A neutral Nb interstitial in Y2TaNbO8 (C2) (24-atom cell) was studied in PBEsol, where its largest displacement of a host atom equals 0.274 Å.
A sheet of S3Sb2 (C2/m) (3 layers) was studied in PBE+D3(BJ), where its average distance from each atom to its closest neighbor equals 2.510 Å, its vertical height h between the lowest and highest atoms equals 24.57 Å and its mean spacing of neighbouring layers equals 8.978 Å.
Measurements on SZn (P63mc) find a = 3.82, c = 18.72 Å (6H) and a density of 4.099 g/cm³ (6H). 6H-SZn (P63mc) was studied in PBE, where its a-axis length equals 3.847 Å, its lattice constant c equals 18.87 Å, its ρ_calc equals 4.014 g/cc, its average distance from each atom to its closest neighbor equals 2.356 Å and its minimum atomic pair distance r_min equals 2.356 Å.
CGe7 (P-43m) was studied in rSCAN, where its density of states N(E) averaged over approximately E_F ± 0.4 eV equals 0.078 states/eV per atom and its mixing energy relative to C and Ge in the Fd-3m structure equals 309.1 meV atom⁻¹.
Within PET-OMat-S (machine-learned potential), Hf2IMgN3 (P4/mmm) (remark: without LO-TO splitting) is found to have a highest-frequency Γ mode without LO–TO splitting of 684 cm⁻¹.
Within LDA, a neutral Se antisite on the Te site (Se(Te)) (site 1 of 2) in a sheet of ordered AlTe0.5Se0.125S0.375 (32-atom cell) (remark: doubtful) is found to have a conduction band minimum below the vacuum level of 4.17 eV.
Within PBE, a neutral vacant P site (Va(P)) (site 1 of 2) in ordered AlP0.8As0.2 (Cm) (30-atom cell, from the pure elements) (remark: doubtful: it includes the strain energy of another functional's geometry) is found to have a formation energy of 4.12 eV.
A sheet of 2H-S2Ta (P63/mmc) (5 layers) was studied in PBE+D3(BJ), where its average distance from each atom to its closest neighbor equals 2.469 Å, its vertical height h between the lowest and highest atoms equals 27.19 Å and its mean spacing of neighbouring layers equals 6.011 Å.
As measured, Bi (R-3m) has a work function of 4.4 eV (average of many determinations). Within LDA, the rhombohedral Bi(0001) surface (15.5 Å film) is found to have a work function Φ of 4.24 eV.
the ordered Sc0.5Al0.5N(1 1 0) surface (P4/mmm) (8.7 Å film) was studied in r²SCAN, where its IP equals 3.79 eV.
Within r²SCAN+rVV10, the (001) surface of bcc Fe (Im-3m) (21.2 Å film) is found to have a density of states N(E) averaged over approximately E_F ± 0.2 eV of 0.679 states/eV per atom, a spin polarization near the Fermi level of -64.09 % and a largest on-site spin moment of 3.158 μB.
Within CHGNet 0.3.0 (machine-learned potential), the NaCl-type ClCs(0 0 1) surface (7.1 Å film) is found to have a surface formation energy of 0.08 J/m².
Within PBEsol, Ag3NaO12Sb2Ta2 (R3) (remark: doubtful: it includes the strain energy of another functional's geometry) is found to have a ΔE_mix vs. R-3 Ag2TaSbO6 and R-3 Na2TaSbO6 of -1.432 meV atom⁻¹.
Within PBEsol, a (0 0 1)-oriented surface of CdSb (cadmium antimonide) (Pbca) (12.8 Å film) is found to have a surface formation energy of 0.33 J/m².
Within PBE, GeO6SiSn (P1) is found to have a bulk modulus of 30 GPa.
PtNiGe2 (platinum nickel germanide) (P21/m) was studied in MACE-MPA-0 (machine-learned potential), where its formation energy from the elements equals -0.40 eV atom⁻¹.